DFT results

Q: What does ωB97M-V//PBE0-D3(BJ) give for the gas-phase reaction Ir(allyl)(CO)2 + H2 → IrH(CO)2 + propene (remark: not checked against measurements)?
A: The molar enthalpy of reaction, Δ_rH_m, at 298 K is 126.4 kJ/mol, the G(products) − G(reactants) at 298 K and 1 bar is 104 kJ/mol, the G(products) − G(reactants) at 500 K and 1 bar is 89 kJ/mol and the G(products) − G(reactants) at 700 K and 1 bar is 75 kJ/mol.

Task: estimate the PBE0-D3(BJ)//ωB97X-D3(BJ) result for the bimolecular gas-phase insertion step SiH2 + HfI4 → Hf(SiH2I)I3 (remark: the same calculation in ωB97M-V missed its lab check on transition metals' reaction enthalpies; the bond is only partly broken in the product).
Answer: H(products) − H(reactants) at 298 K -166.9 kJ/mol

Task: estimate the ωB97M-V//PBE0-D3(BJ) result for the gas-phase reaction Ti(NMe2)4 + H2O → Ti(NMe2)3(OH) + HNMe2 (remark: not checked against measurements).
Answer: molar enthalpy of reaction, Δ_rH_m, at 298 K -52.5 kJ/mol, G(products) − G(reactants) at 298 K and 1 bar -64 kJ/mol, G(products) − G(reactants) at 500 K and 1 bar -73 kJ/mol and G(products) − G(reactants) at 700 K and 1 bar -82 kJ/mol

Q: What does ωB97M-V//PBE0-D3(BJ) give for the gas-phase reaction PH2(OtBu) → PH + tBuOH (remark: not checked against measurements)?
A: The molar enthalpy of reaction, Δ_rH_m, at 298 K is 219.8 kJ/mol, the G(products) − G(reactants) at 298 K and 1 bar is 173 kJ/mol, the G(products) − G(reactants) at 500 K and 1 bar is 141 kJ/mol and the G(products) − G(reactants) at 700 K and 1 bar is 108 kJ/mol.

Q: What does optB88-vdW//PBE0-D3(BJ) give for the gas-phase reaction CH3NHCN → CH2NCN + H2 (remark: not checked against measurements)?
A: The 298 K enthalpy of reaction is 102.8 kJ/mol.

Task: estimate the r2SCAN-D4//PBE0-D3(BJ) result for the gas-phase reaction Zr(NEt2)4 + HF → ZrF(NEt2)3 + HNEt2 (remark: not checked against measurements).
Answer: molar enthalpy of reaction, Δ_rH_m, at 298 K -136.9 kJ/mol

Q: What does CCSD(T)//PBE0-D3(BJ) give for the gas-phase reaction SiH3(NEtMe) → SiH4 + MeN=CHMe (remark: not checked against measurements)?
A: The molar enthalpy of reaction, Δ_rH_m, at 298 K is 112.9 kJ/mol.

Task: estimate the CCSD(T)//PBE0-D3(BJ) result for the gas-phase reaction Mo(EtCp)2H2 + NH3 → Mo(EtCp)2H(NH2) + H2 (remark: not checked against measurements).
Answer: molar enthalpy of reaction, Δ_rH_m, at 298 K 63.9 kJ/mol

Q: What does ωB97M-V//ωB97X-D3(BJ) give for NbCl5 + SiH3 → NbCl4 + SiH3Cl (abstraction, gas phase) (remark: this method missed its lab check on transition metals' reaction enthalpies)?
A: The H(products) − H(reactants) at 298 K is -197.9 kJ/mol, the molar Gibbs energy change on reaction at 100 °C and a pressure of 1 bar is -204.9 kJ/mol, the molar Gibbs energy change on reaction at 200 °C and a pressure of 1 bar is -206.3 kJ/mol, the molar Gibbs energy change on reaction at 300 °C and a pressure of 1 bar is -207.6 kJ/mol and the molar Gibbs energy change on reaction at 400 °C and a pressure of 1 bar is -208.7 kJ/mol.

Task: estimate the r2SCAN-D4//PBE0-D3(BJ) result for the gas-phase reaction Ir(hfac)(chd) + H2 → IrH(chd) + Hhfac (chd: 1,3-cyclohexadiene, hfac: hexafluoroacetylacetonato) (remark: not checked against measurements).
Answer: molar enthalpy of reaction, Δ_rH_m, at 298 K 184.5 kJ/mol

Q: What does ωB97M-V//PBE0-D3(BJ) give for the gas-phase reaction WI6 + H2O → WI5(OH) + HI (remark: not checked against measurements)?
A: The molar enthalpy of reaction, Δ_rH_m, at 298 K is -28.9 kJ/mol, the G(products) − G(reactants) at 298 K and 1 bar is -35 kJ/mol, the G(products) − G(reactants) at 500 K and 1 bar is -41 kJ/mol and the G(products) − G(reactants) at 700 K and 1 bar is -47 kJ/mol.

Q: What does r2SCAN-D4//ωB97X-D3(BJ) (ωB97X-V for some structures) give for the vapor-phase conversion of Ru(C6H6) into RuH(C6H6)Cl via HCl oxidative addition (remark: the same calculation in ωB97M-V missed its lab check on transition metals' reaction enthalpies)?
A: The H(products) − H(reactants) at 298 K is -254.7 kJ/mol.

Q: What does PBE0-D3(BJ)//ωB97X-D3(BJ) give for the bimolecular gas-phase exchange WO2Cl2 + AlI3 → WO2ClI + AlClI2 (remark: not checked against measurements)?
A: The H(products) − H(reactants) at 298 K is -3.7 kJ/mol.

Q: What does PW6B95-D3(BJ)//ωB97X-D3(BJ) give for the gas-phase formation of ScBr2I and HBr from ScBr3 and HI by protonolysis (remark: the same calculation in ωB97M-V missed its lab check on transition metals' reaction enthalpies)?
A: The H(products) − H(reactants) at 298 K is 11.3 kJ/mol.

Q: What does RPBE//PBE0-D3(BJ) give for the gas-phase reaction Al(CH3)ClF → AlF + CH3Cl (remark: not checked against measurements)?
A: The 298 K enthalpy of reaction is 255.7 kJ/mol.

Task: estimate the ωB97M(2)//PBE0-D3(BJ) result for the gas-phase reaction AlH(CH3)F → AlH(CH3) + F (remark: not checked against measurements).
Answer: 298 K enthalpy of reaction 664.7 kJ/mol

Task: estimate the r2SCAN-D4//ωB97X-D3(BJ) result for the silyl-transfer reaction SiHCl3 + Si2H6 → SiH3SiCl3 + SiH4 in the gas phase (remark: not checked against measurements).
Answer: H(products) − H(reactants) at 298 K -1.9 kJ/mol

Task: estimate the PBE0-D3(BJ) result for the gas-phase reaction Ru(EtCp)(dmpd) + H2O → Ru(EtCp)(OH) + Hdmpd (dmpd: 2,4-dimethylpentadienyl) (remark: not checked against measurements).
Answer: molar enthalpy of reaction, Δ_rH_m, at 298 K 189.6 kJ/mol and entropy change of the reaction at 298 K and 1 bar 82 J/(mol K)

Task: estimate the ωB97M-V//PBE0-D3(BJ) result for the gas-phase reaction BH3 → BH + H2 (remark: not checked against measurements).
Answer: 298 K enthalpy of reaction 353.9 kJ/mol

Task: estimate the r2SCAN-D4//PBE0-D3(BJ) result for the gas-phase reaction RhI3 + SiH4 → RhHI2 + SiH3I (remark: not checked against measurements; a ground state's spin is unsure).
Answer: molar enthalpy of reaction, Δ_rH_m, at 298 K -2.7 kJ/mol

Task: estimate the r2SCAN-D4//PBE0-D3(BJ) result for the gas-phase reaction CH3C(NH)NH2 → NH2CNH + CH3 (remark: not checked against measurements).
Answer: 298 K enthalpy of reaction 345.2 kJ/mol

Q: What does ωB97M-V//ωB97X-D3(BJ) give for RhF6 + CH3 → RhF5 + CH3F (abstraction, gas phase) (remark: this method missed its lab check on transition metals' reaction enthalpies)?
A: The H(products) − H(reactants) at 298 K is -316.1 kJ/mol, the molar Gibbs energy change on reaction at 100 °C and a pressure of 1 bar is -328.1 kJ/mol, the molar Gibbs energy change on reaction at 200 °C and a pressure of 1 bar is -330.7 kJ/mol, the molar Gibbs energy change on reaction at 300 °C and a pressure of 1 bar is -332.9 kJ/mol and the molar Gibbs energy change on reaction at 400 °C and a pressure of 1 bar is -334.8 kJ/mol.

Task: estimate the ωB97M(2)//PBE0-D3(BJ) result for the gas-phase reaction Zr(NMe2)4 + NH3 → Zr(NH2)(NMe2)3 + HNMe2 (remark: not checked against measurements).
Answer: molar enthalpy of reaction, Δ_rH_m, at 298 K 7.9 kJ/mol

Q: What does CCSD(T)//ωB97X-D3(BJ) give for the bimolecular gas-phase exchange Ta(CH3)3Cl2 + Al(CH3)3 → Ta(CH3)4Cl + Al(CH3)2Cl (remark: not checked against measurements)?
A: The H(products) − H(reactants) at 298 K is 23.2 kJ/mol.

Task: estimate the r2SCAN+rVV10//PBE0-D3(BJ) result for the gas-phase reaction Si(CH3)3(OC(CF3)(CHC(CF3)(O))) → Si(CH3)3(OC(CF3)(CHCO)) + CF3 (remark: not checked against measurements).
Answer: 298 K enthalpy of reaction 313.5 kJ/mol

Task: estimate the CCSD(T)//PBE0-D3(BJ) result for the gas-phase reaction Nb(OEt)5 → NbH(OEt)4 + MeCHO (remark: not checked against measurements).
Answer: molar enthalpy of reaction, Δ_rH_m, at 298 K 187.6 kJ/mol

Task: estimate the optB88-vdW//PBE0-D3(BJ) result for the gas-phase reaction Ti(CH3CH(CH3)O)4 → Ti(CH3CH(CH3)O)3(CH3CHO) + CH3 (remark: not checked against measurements).
Answer: 298 K enthalpy of reaction 323.4 kJ/mol

Q: What does r2SCAN+rVV10//PBE0-D3(BJ) give for the gas-phase reaction NCCHO → NCCO + H (remark: not checked against measurements)?
A: The 298 K enthalpy of reaction is 354.1 kJ/mol.

Task: estimate the ωB97M-V//PBE0-D3(BJ) result for the gas-phase reaction cyclo[CH(SiCl3)CHCHCHCH] → Cp + SiCl3 (remark: not checked against measurements).
Answer: 298 K enthalpy of reaction 320.4 kJ/mol

Task: estimate the PBE0-D3(BJ) result for the gas-phase reaction Al(CH2CHCH2)(N(CH3)2)2 → Al(N(CH3)2)2 + CH2CHCH2 (remark: not checked against measurements).
Answer: 298 K enthalpy of reaction 267.2 kJ/mol and ΔrS(298 K, 1 bar) 171 J/(mol K)

Task: estimate the PBE0-D3(BJ)//ωB97X-D3(BJ) result for the gas-phase ligand exchange MoO2(acac)2 + Si2H6 → MoH(O)2(acac) + CH3C(O)CHC(CH3)OSiH2SiH3 (acac: acetylacetonate) (remark: not checked against measurements).
Answer: H(products) − H(reactants) at 298 K 82.2 kJ/mol

Q: What does ωB97M(2)//PBE0-D3(BJ) give for the gas-phase reaction Al(C2H5)F2 → Al(CH2)F2 + CH3 (remark: not checked against measurements)?
A: The 298 K enthalpy of reaction is 353.7 kJ/mol.